Calculated properties

- Ag1 Pd1 Te1 (space group P4/nmm): r2SCAN meta-GGA Ag 4d projected DOS at the Fermi level (states/eV per Ag atom) 0.087, Pd 4d projected DOS at the Fermi level (states/eV per Pd atom) 0.45, Te 5s projected DOS at the Fermi level (states/eV per Te atom) 0.026, Te 5p projected DOS at the Fermi level (states/eV per Te atom) 0.70
- ordered BaPt$_{3}$Sb$_{0.5}$P$_{0.5}$ (space group C2/m): r2SCAN meta-GGA electric field gradient V$_{zz}$ at Ba -4.62 ×10²¹ V/m², η$_{Q}$(Ba) 0.96, Ba quadrupolar coupling constant C$_{Q}$ (absolute value) 26.4 MHz, max. NQR freq. (Ba) 15.1 MHz, electric field gradient V$_{zz}$ at Sb -5.54 ×10²¹ V/m², η$_{Q}$(Sb) 0.66
- BaSr2Al2As4 (space group C2/m): r²SCAN+SOC valence-band spin-splitting energy 0.00 meV, valence-band spin-splitting coefficient α 0.00 eV Å, energy separation of the spin-split conduction bands 0.00 meV, conduction-band spin-splitting coefficient α 0.00 eV Å
- Ga3 Ge2 La3 (space group Cmcm): r2SCAN meta-GGA nearest-neighbour spacing d(Ga–Ga) 2.40 angstrom, shortest Ga–Ge distance 2.52 angstrom, shortest La–Ga distance 3.04 angstrom, shortest La–Ge distance 3.18 angstrom
- Mg1 Pd2 Si1 (space group Cmcm): r2SCAN meta-GGA shear modulus of elasticity 50.4 GPa, Young modulus 133 GPa, Poisson's ratio 0.32, ρ 7.21 g/cm³, bulk modulus 115 GPa, universal anisotropy 1.7
- Co1 Ni1 Zr2 (space group P2$_{1}$/m): r2SCAN meta-GGA n(Zr 4d) per atom summed over filled states 3.2, occupied Zr 4d band centre relative to E$_{F}$ -2.15 eV, n(Co 3d) per atom summed over filled states 7.9, occupied Co 3d band centre relative to E$_{F}$ -1.88 eV, n(Ni 3d) per atom summed over filled states 8.8, occupied Ni 3d band centre relative to E$_{F}$ -2.28 eV
- C15 ZrFe$_{2}$ (space group Fd$\bar{3}$m): r2SCAN meta-GGA stiffness coefficient c$_{11}$ 230 GPa, stiffness coefficient c$_{12}$ 86.3 GPa, stiffness coefficient c$_{44}$ 94.6 GPa
- Ba1 Cu1 In1 Sn2 (space group Imm2): r2SCAN meta-GGA n(In 5p) per atom summed over filled states 2.2, occupied In 5p band centre relative to E$_{F}$ -3.05 eV, n(Sn 5s) per atom summed over filled states 1.5, occupied Sn 5s band centre relative to E$_{F}$ -7.24 eV, n(Sn 5p) per atom summed over filled states 3.0, occupied Sn 5p band centre relative to E$_{F}$ -2.76 eV
- Ac1 Ba1 Fe1 O4 (space group I4mm): HSE06 hybrid DFT calculated smallest direct gap 3.66 eV, calculated electronic band gap E$_{g}$ with SOC included 3.64 eV
- Ti5Sn3Si (space group P63/mcm): r2SCAN meta-GGA n(Si 3p) per atom summed over filled states 3.0, occupied Si 3p band centre relative to E$_{F}$ -3.52 eV
- C7H14ClNO2 (space group P21/m): r²SCAN+rVV10 shifted to the HSE06 gap photon energy hν at the 1 per micron onset of direct absorption 6.85 eV, calculated absorption onset relative to the band gap 0.15 eV, photon energy hν at the 10 per micron onset of direct absorption 7.91 eV, α at 589 nm (direct transitions only) 0.00 per μm, ideal PCE at 0.5 μm absorber thickness (direct transitions only) 0.0 %
- Ni6 Ta1 Ti1 (space group P$\bar{6}$m2): r2SCAN meta-GGA reflectance trough wavelength 700 nm, reflectance at the dip 58 %
- Co1 Ir1 (space group I4$_{1}$/amd): r2SCAN meta-GGA reflectance trough wavelength 610 nm, reflectance at the dip 63 %
- Li1 P1 Rb2 Se4 (space group Fddd): r²SCAN+rVV10 shortest P–Se distance 2.21 angstrom, shortest Li–Se distance 2.51 angstrom, shortest Rb–Se distance 3.47 angstrom
- Ag2PdCr2S6 (space group C2/m): HSE06 hybrid DFT calculated bandgap energy 1.6 eV
- Au4 Pd1 Zn1 (space group C2/m): HSE06 hybrid DFT calculated bandgap energy 0.0 eV
- Y3CSb (space group P4/mbm): r2SCAN meta-GGA (remark: metallic, and in good metals electrons carry most of the heat) Pugh ratio (K/G) 1.61, speed of longitudinal sound waves 5.22 km/s, speed of sound (transverse waves) 3.04 km/s, v$_{m}$ 3.37 km/s, Debye temperature 352 K, κ$_{min}$ 0.77 W/(m K)
- LiGaSnSe4 (space group I-4): r²SCAN+rVV10 n(Se 4p) per atom summed over filled states 4.6, band center ε_4p − E$_{VBM}$ of occupied Se states -1.81 eV
- Ag1 O1 Pr1 Se1 (space group P4/nmm): r2SCAN meta-GGA m$_{n}$* parallel to the (001) plane 0.28 m_0, effective electron mass in the c direction 0.35 m_0
- UMoB4 (space group Pbam): r2SCAN meta-GGA U spin moment magnitude (with SOC) 1.23 μ_B
- SrCaPb (space group Pnma): r²SCAN shifted to the HSE06 gap refractive index in the long-wavelength limit 3.84, optical permittivity ε$_{opt}$ 14.8, n(589 nm) 3.74, long-wavelength birefringence 0.075, optical anisotropy Δn (589 nm) 0.680, photon energy hν at the 1 per micron onset of direct absorption 0.91 eV
- MgGaSn2 (space group Cmmm): r2SCAN meta-GGA average volume of magnesium atoms by Bader partitioning 7.5 Å^3, average volume of gallium atoms by Bader partitioning 21.5 Å^3, average volume of tin atoms by Bader partitioning 31.7 Å^3
- Cr2 Fe1 Pt9 (space group P4/mmm): r2SCAN meta-GGA magnetization 0.74 T, electron spin polarisation at ε$_{F}$ 42 %
- Bi2 Co1 Rh1 Ti2 (space group Pm): r²SCAN shifted to the HSE06 gap refractive index in the long-wavelength limit 4.42, optical permittivity ε$_{opt}$ 19.6, n(589 nm) 6.89, long-wavelength birefringence 0.032, optical anisotropy Δn (589 nm) 0.468, photon energy hν at the 1 per micron onset of direct absorption 1.54 eV
- Ba1 Ga1 Ge1 In2 (space group Imm2): r2SCAN meta-GGA electric field gradient V$_{zz}$ at Ba -2.39 ×10²¹ V/m², η$_{Q}$(Ba) 0.80, Ba quadrupolar coupling constant C$_{Q}$ (absolute value) 13.6 MHz, max. NQR freq. (Ba) 7.52 MHz, electric field gradient V$_{zz}$ at Ga -5.02 ×10²¹ V/m², η$_{Q}$(Ga) 0.92
- Na3 Ni1 O6 Tl2 (space group C2/m): r²SCAN+U shortest Ni–O distance 1.90 angstrom, shortest Tl–O distance 2.25 angstrom, shortest Na–O distance 2.34 angstrom
- Al5 Fe2 Hf1 (space group I4/mmm): r2SCAN meta-GGA D(E$_{F}$) with spin-orbit interaction 0.44 per eV per atom, SOC-corrected cohesive energy 4.46 eV atom⁻¹
- Ba2Ga3Sn (space group Pmm2): r2SCAN meta-GGA D(E$_{F}$) with spin-orbit interaction 0.41 per eV per atom
- Br6 In2 Np1 Tl1 (space group R3): r²SCAN+rVV10 magnetization 0.13 T
- S5 Tl2 U2 (space group Cmce): r²SCAN+rVV10 n(Tl 6s) per atom summed over filled states 1.9, band center ε_6s − E$_{VBM}$ of occupied Tl states -4.60 eV, n(Tl 6p) per atom summed over filled states 0.9, n(U 6d) per atom summed over filled states 2.4, n(U 5f) per atom summed over filled states 2.8, band center ε_5f − E$_{VBM}$ of occupied U states -0.80 eV
- MoCoP (space group P-62m): r2SCAN meta-GGA reflectance at a wavelength of 450 nm 52 %, reflectance at a wavelength of 550 nm 52 %, reflectance at a wavelength of 633 nm 52 %, reflectance at a wavelength of 650 nm 52 %
- Ge3 Rh6 Si1 Sr1 (space group P$\bar{6}$m2): r2SCAN meta-GGA electric field gradient V$_{zz}$ at Sr -1.99 ×10²¹ V/m², η$_{Q}$(Sr) 0.00, Sr quadrupolar coupling constant C$_{Q}$ (absolute value) 14.6 MHz, max. NQR freq. (Sr) 2.44 MHz, electric field gradient V$_{zz}$ at Ge 8.10 ×10²¹ V/m², η$_{Q}$(Ge) 0.25